First-principles data

With hybrid DFT (HSE06), we obtain for Co₄Al₅Si (010) in C2/m, monoclinic (5.9 Å thick film) a work function of 4.65 eV.

Calculations on Nb₂Ru (101̄0) in P3̄m1, trigonal (3.9 Å thick film) with r2SCAN+SOC yield a work function of 3.95 eV.

Calculations on IrIn (010) in C2/m, monoclinic (4.4 Å thick film) with hybrid DFT (HSE06) yield a work function of 4.58 eV.

With hybrid DFT (HSE06), we obtain for SrIrZn₂ (112̄0) in R3̄m, rhombohedral (10.7 Å thick film) a work function of 3.41 eV.